DFT results

Compound; Symmetry; Functional; Remark; Formation energy [eV per atom]
monoclinic CuCd₂InS₄; Cm, #8; N12; -; -0.46
PdAg2S; Cmcm; DFT-r2SCAN; -; -0.20
triclinic InB₄AsPSb₃; P1, #1; DFT-r2SCAN; -; 0.29
triclinic Ba₈Cu₃Au₃Zn₂; P1, #1; DFT-PBEsol; -; -0.28
orthorhombic Pd₂CuSb; Immm, #71; DFT-r2SCAN; -; -0.29
TiMoPt4Ag2; P-4m2; OFR2; doubtful: it includes the strain energy of another functional's geometry; -0.15
tetragonal NbRu₄Ge₃; I4/mmm, #139; DFT-PBEsol; -; -0.29
tetragonal LaIrFeB₂; I4̄m2, #119; MACE-MPA-0 (machine-learned potential); -; -0.51
rhombohedral VPbO₂; R3̄m, #166; DFT-r2SCAN; -; -1.84
hexagonal RbScS₂; P6₃/mmc, #194; DFT-PBEsol; -; -1.77
tetragonal ZrHfCu; P4/nmm, #129; MS2; doubtful: it includes the strain energy of another functional's geometry; -0.14
cubic Mg₆SnO₈; Fm3̄m, #225; DFT (LDA); -; -2.79
rhombohedral Sc₃Ga₂Al₂N₇; R3m, #160; r2SCAN+D3(BJ)-ATM; -; -1.40
tetragonal PdNi₃; I4/mmm, #139; DFT-HSE06; doubtful: the reference from which the result counts may be unsound; -0.14
monoclinic ZrNbSnS₆; Cm, #8; r2SCAN+D3(BJ); -; -1.17
MgZrCo2; Fm-3m; LAK; -; 0.03
tetragonal FeN (iron mononitride); I4/mmm, #139; RPA@PBEsol; doubtful: it includes the strain energy of another functional's geometry; 0.27
orthorhombic V₂WSi₆; C222, #21; r2SCAN+SOC; -; -0.39
cubic Sr₂NdRuO₆; Fm3̄m, #225; DFT-PBEsol; doubtful; -2.47
orthorhombic BaZn₂Al; Cmcm, #63; DFT (LDA); doubtful: it includes the strain energy of another functional's geometry; -0.15
CrZrNbN3; I4mm; DFT (LDA); -; -1.36
tetragonal In₅P₂As₃; I4̄m2, #119; PET-MAD-S 1.6 (machine-learned potential); -; -0.37
monoclinic Ca₂SrAl₂As₄; C2/m, #12; DFT (LDA); doubtful: it includes the strain energy of another functional's geometry; -0.90
tetragonal Co₂Ru₂GeSi; P4mm, #99; DFT-r2SCAN; doubtful; 0.04